Calculated properties

a-Hf2Si2O5N2, reaction Si-O + HBr → Si-Br + H-O of one molecule with one Si-O bond, at one 1.6 Å bond picked for a low transition state and for a low product, with the attacked Si bonded to 3 O and 1 N, and the leaving O to 1 Si and 1 Hf at an angle of 137° to the bond, in the product by r²SCAN+rVV10 (remark: a learned potential made the glass; other bonds change too; the attacked bond doesn't fully break) → distance from the attacked Si to the leaving O 1.82 Å, distance from the attacked Si to the molecule's Br 2.29 Å, distance from the molecule's Br to the transferred H 3.68 Å, distance from the leaving O to the transferred H 0.98 Å